Calculated properties

compound; space group; method; result
Cd(OH)Cl; R3m; r2SCAN+rVV10; "electrons' distance to the next band at their edge 3.99 eV; holes' least distance to the next band, among the states near their edge 0.00 eV; hole mass in the lightest direction 2.55 mₑ; hole mass in the heaviest direction 3.56 mₑ; distance from the holes' edge to the other spin's 0.00 eV; holes' distance to the next band at their edge 0.00 eV"
InVI3; Cmcm; r2SCAN+rVV10; "electrons' distance to the next band at their edge 0.40 eV; holes' least distance to the next band, among the states near their edge 0.00 eV; hole mass in the lightest direction 1.19 mₑ; hole mass in the heaviest direction 3.33 mₑ; distance from the holes' edge to the other spin's 0.78 eV; holes' distance to the next band at their edge 0.24 eV"
BaSiO3; P63/mmc; r2SCAN; "electrons' distance to the next band at their edge 0.00 eV; holes' least distance to the next band, among the states near their edge 0.63 eV; hole mass in the lightest direction 2.16 mₑ; hole mass in the heaviest direction 3.97 mₑ; distance from the holes' edge to the other spin's 0.00 eV; holes' distance to the next band at their edge 0.79 eV"
Mg26ZnS27; F-43m; r2SCAN; "electrons' distance to the next band at their edge 1.01 eV; holes' least distance to the next band, among the states near their edge 0.00 eV; hole mass in the lightest direction 2.14 mₑ; hole mass in the heaviest direction 2.14 mₑ; distance from the holes' edge to the other spin's 0.00 eV; holes' distance to the next band at their edge 0.00 eV"
Li2MgGeS4; I-4, No. 82; r2SCAN; "electrons' distance to the next band at their edge 2.45 eV; holes' least distance to the next band, among the states near their edge 0.03 eV; hole mass in the lightest direction 1.77 mₑ; hole mass in the heaviest direction 2.45 mₑ; distance from the holes' edge to the other spin's 0.00 eV; holes' distance to the next band at their edge 0.09 eV"
ZnGa2O4 spinel; -; r2SCAN+rVV10; "electrons' distance to the next band at their edge 3.58 eV; holes' least distance to the next band, among the states near their edge 0.00 eV; hole mass in the lightest direction 2.05 mₑ; hole mass in the heaviest direction 2.05 mₑ; distance from the holes' edge to the other spin's 0.00 eV; holes' distance to the next band at their edge 0.38 eV"
lithium copper aluminum sulfide (LiCuAl2S4); P21, No. 4; r2SCAN; "electrons' distance to the next band at their edge 0.21 eV; holes' least distance to the next band, among the states near their edge 0.05 eV; hole mass in the lightest direction 1.37 mₑ; hole mass in the heaviest direction 12.93 mₑ; distance from the holes' edge to the other spin's 0.00 eV; holes' distance to the next band at their edge 0.20 eV"
SbO(AsO4); P212121, No. 19; r2SCAN+rVV10; "electrons' distance to the next band at their edge 2.03 eV; holes' least distance to the next band, among the states near their edge 0.00 eV; hole mass in the lightest direction 2.73 mₑ; distance from the holes' edge to the other spin's 0.00 eV; holes' distance to the next band at their edge 0.00 eV"
calcium tin fluoride (CaSnF6); P42/mcm, No. 132; r2SCAN+rVV10; "electrons' distance to the next band at their edge 1.16 eV; holes' least distance to the next band, among the states near their edge 0.00 eV; hole mass in the lightest direction 1.67 mₑ; hole mass in the heaviest direction 9.88 mₑ; distance from the holes' edge to the other spin's 0.00 eV; holes' distance to the next band at their edge 0.05 eV"
Ga(OH)2F; C2, No. 5; r2SCAN; "electrons' distance to the next band at their edge 4.77 eV; holes' least distance to the next band, among the states near their edge 0.13 eV; hole mass in the lightest direction 4.75 mₑ; hole mass in the heaviest direction 6.42 mₑ; distance from the holes' edge to the other spin's 0.00 eV; holes' distance to the next band at their edge 0.35 eV"
BaSrCoUO6; P-1, No. 2; r2SCAN+U; "electrons' distance to the next band at their edge 0.00 eV; electrons' least distance to the next band, among the states near their edge 0.00 eV; distance from the electrons' edge to the other spin's 0.00 eV; hole mass in the lightest direction 1.22 mₑ; hole mass in the heaviest direction 3.25 mₑ; holes' distance to the next band at their edge 0.01 eV"
orthorhombic Bi2SiO5; Cmc21, No. 36; r2SCAN; "electrons' distance to the next band at their edge 1.08 eV; holes' least distance to the next band, among the states near their edge 0.44 eV; hole mass in the lightest direction 0.74 mₑ; hole mass in the heaviest direction 5.28 mₑ; distance from the holes' edge to the other spin's 0.00 eV; holes' distance to the next band at their edge 0.57 eV"
InGeAsO6; P312, No. 149; r2SCAN+rVV10; "electrons' distance to the next band at their edge 4.05 eV; holes' least distance to the next band, among the states near their edge 0.04 eV; hole mass in the lightest direction 1.91 mₑ; hole mass in the heaviest direction 12.84 mₑ; distance from the holes' edge to the other spin's 0.00 eV; holes' distance to the next band at their edge 0.30 eV"
ScAlTeO6; P42nm, No. 102; r2SCAN+rVV10; "electrons' distance to the next band at their edge 0.15 eV; holes' least distance to the next band, among the states near their edge 0.34 eV; hole mass in the lightest direction 1.68 mₑ; hole mass in the heaviest direction 1.97 mₑ; distance from the holes' edge to the other spin's 0.00 eV; holes' distance to the next band at their edge 0.71 eV"
LaAlTeO6; P-31c, No. 163; r2SCAN+rVV10; "electrons' distance to the next band at their edge 0.34 eV; holes' least distance to the next band, among the states near their edge 0.00 eV; hole mass in the lightest direction 3.92 mₑ; hole mass in the heaviest direction 4.10 mₑ; distance from the holes' edge to the other spin's 0.00 eV; holes' distance to the next band at their edge 0.19 eV"
SbO(SO4)F; P21/c, No. 14; r2SCAN+rVV10; "electrons' distance to the next band at their edge 0.64 eV; holes' least distance to the next band, among the states near their edge 0.00 eV; hole mass in the lightest direction 8.63 mₑ; hole mass in the heaviest direction 40.29 mₑ; distance from the holes' edge to the other spin's 0.00 eV; holes' distance to the next band at their edge 0.12 eV"